At the r²SCAN level, K$_2$TaCl$_6$ (I4/mmm) (remark: the magnetic order is undecided) shows a largest atomic moment of 0.54 μB, a magnetisation of 0.05 T and a lead of parallel spins over the best other order of 1 meV per magnetic atom.
According to r²SCAN, La4IrO7 (C2/m) (remark: the magnetic order is undecided) has a largest atomic moment of 0.06 μB, a magnetisation of 0.01 T, a size of the spin polarisation at Fermi level of 12 % and a lead of parallel spins over the best other order of 2 meV per magnetic atom.
At the r²SCAN level, MoIrSi (Pnma) shows a largest atomic moment of 0.61 μB, a magnetisation of 0.00 T, a size of the spin polarisation at Fermi level of 0.00 % and a lead of parallel spins over the best other order of -10 meV per magnetic atom.
According to r²SCAN, Zr$_4$Co$_2$In$_4$Sn (P2/m) has a largest atomic moment of 1.24 μB, a magnetisation of 0.00 T, a size of the spin polarisation at Fermi level of 0.00 % and a lead of parallel spins over the best other order of -57 meV per magnetic atom.
According to r²SCAN, A15 Ti$_3$Ir has a largest atomic moment of 0.34 μB, a magnetisation of 0.07 T, a size of the spin polarisation at Fermi level of 1 % and a lead of parallel spins over the best other order of -4 meV per magnetic atom.
According to r²SCAN, Ta$_2$MnAl$_3$ (Cmcm) has a largest atomic moment of 2.91 μB, a magnetisation of 0.00 T, a size of the spin polarisation at Fermi level of 0.00 % and a lead of parallel spins over the best other order of -17 meV per magnetic atom.
According to r²SCAN, RuIrO$_4$ (Cmmm) (remark: the magnetic order is undecided) has a largest atomic moment of 0.38 μB, a magnetisation of 0.04 T, a size of the spin polarisation at Fermi level of 9 % and a lead of parallel spins over the best other order of 1 meV per magnetic atom.
According to r²SCAN, Co$_2$MnSi (P4/mmm) has a largest atomic moment of 3.09 μB, a magnetisation of 1.33 T, a size of the spin polarisation at Fermi level of 100 % and a lead of parallel spins over the best other order of 121 meV per magnetic atom. In the lab, Co2MnSi (Heusler, Fm-3m) shows an ordered moment of 3.57 μB (for Mn). In the lab, Co2MnSi (L21, Fm-3m) shows a saturation magnetisation of 1.256 T.